DFT results

Task: estimate the r2SCAN on HSE06 geometries result for Y on Zr's site in monoclinic ZrO2 in P21/c (charge +1, spin 1, about C1 symmetry, nucleus: Y with 7 O at 2.17 to 2.37 Å, part of the defect, 2.37 Å from the atom with the most spin) (remark: a lower, rearranged state exists; the isotropic part lacks core polarization).
Answer: ⁸⁹Y isotropic hyperfine coupling constant 2.70 MHz and A_dip(⁸⁹Y) (A∥ = A_iso + 2A_dip) -0.23 MHz

Task: estimate the DD-PBE0 on HSE06 geometries result for an oxygen–zirconium defect pair (O(i)–Zr(Y)) in cubic yttrium oxide in Ia-3 (charge 0, spin 1/2, on the Y site with 6 O at a mean 2.28 Å, about C1 symmetry, nucleus: Y with 7 O at 2.24 to 2.48 Å, 2.3 Å from the atom with the most spin) (remark: this charge is never the stable one; the isotropic part lacks core polarization).
Answer: ⁸⁹Y isotropic hyperfine coupling constant 7.99 MHz and A_dip(⁸⁹Y) (A∥ = A_iso + 2A_dip) -0.68 MHz

Q: What does DD-PBE0 on HSE06 geometries give for an yttrium–germanium defect pair (YAl–GeAl) in wurtzite aluminum nitride in P6_3mc (charge 0, spin 1/2, about C1 symmetry, nucleus: Y with 5 N at 2.16 to 2.93 Å, part of the defect, 2.92 Å from the atom with the most spin) (remark: this charge is never the stable one; the isotropic part lacks core polarization)?
A: The ⁸⁹Y isotropic hyperfine coupling constant is -18.1 MHz and the A_dip(⁸⁹Y) (A∥ = A_iso + 2A_dip) is -6.59 MHz.